DFT results

compound  symmetry  system  theory  remark  result
ZrHfO₄  Pc  Crᵢ, an ordered alloy, in the lowest form on its migration path  GGA-PBEsol  a rival form or path lies close; not checked against measurements  relaxation volume (charge 0) 10.7 Å³
Ru  P6₃/mmc  O substituting for Ru in an off-center position  r²SCAN  another form has nearly the same energy  relaxation volume (216-site supercell) -0.9 Å³; distance from the defect atom to the nearest Ru atom 2.09 Å; displacement of the O defect atom from the center of its site 0.95 Å; Bader charge of the O defect atom -0.93 e
NiAl  Pm-3m  interstitial Ar, most stable site, Ar next to 4 Ni and 2 Al  r²SCAN  rough, from a coarse k-mesh  relaxation volume 29.3 Å³
MgO  Fm-3m  Na on Mg's site, in its lowest form at each charge  HSEsol  not checked against measurements  relaxation volume (charge 0) 5.1 Å³
CuAu-type GaInAs₂  -  (V_Ga–V_As) defect complex, an ordered alloy, in its lowest form at each charge  HSE  not checked against measurements  relaxation volume (charge -2, Fermi level at the valence band top) -27.3 Å³; relaxation volume (charge -2, Fermi level at the conduction band bottom) -60.5 Å³; slope of the formation energy with tensile biaxial strain in the (001) plane (charge -2, Fermi level at the valence band top) 207 meV/%; slope of the formation energy with tensile strain under uniaxial stress along [100] of the tetragonal cell (charge -2, Fermi level at the valence band top, minimum over orientations) 38 meV/%; slope of the formation energy with tensile strain under uniaxial stress along [100] of the tetragonal cell (charge -2, Fermi level at the valence band top, maximum over orientations) 165 meV/%
alpha-Ti  -  Al_Ti  GGA-PBEsol  this method missed its lab check  relaxation volume -1.9 Å³; slope of the formation energy with tensile biaxial strain in the (001) plane 27 meV/%; slope of the formation energy with tensile strain under uniaxial stress along [100] 8 meV/%
AlTi  P4/mmm  Pᵢ, most stable site, P next to 4 Ti and 2 Al  r²SCAN  run without spin, though r2SCAN would give the crystal moments; rough, from a coarse k-mesh  relaxation volume 22.0 Å³
bixbyite In₂O₃  Ia3̄  Be_In, in its lowest form at each charge  r²SCAN  not checked against measurements  relaxation volume (charge -1, Fermi level at the valence band top) -6.4 Å³; relaxation volume (charge -1, Fermi level at the conduction band bottom) -11.8 Å³; slope of the formation energy with tensile biaxial strain in the (001) plane (charge -1, Fermi level at the valence band top, minimum over orientations) 41 meV/%; slope of the formation energy with tensile biaxial strain in the (001) plane (charge -1, Fermi level at the valence band top, maximum over orientations) 98 meV/%; slope of the formation energy with tensile strain under uniaxial stress along [110] (charge -1, Fermi level at the valence band top, minimum over orientations) -22 meV/%; slope of the formation energy with tensile strain under uniaxial stress along [110] (charge -1, Fermi level at the valence band top, maximum over orientations) 88 meV/%